DFT results

gallium monophosphide [P63/mmc, No. 194]; DFT (LDA); lowest zone-center optical phonon frequency (negative if imaginary): -131.7 cm^-1
Ba2OTe [P3m1, No. 156], under an applied pressure of 4.5 GPa; SevenNet-0 (machine-learned potential); lowest zone-center optical phonon frequency (negative if imaginary): 26.75 cm^-1
Ni2AgIn3 [Cmmm, No. 65]; PET-OMat-S (machine-learned potential); lowest zone-center optical phonon frequency (negative if imaginary): 61.22 cm^-1
In2AlAs2Sb [Imm2], -2% uniaxial strain along [001]; DFT (LDA); lowest zone-center optical phonon frequency (negative if imaginary): 45.83 cm^-1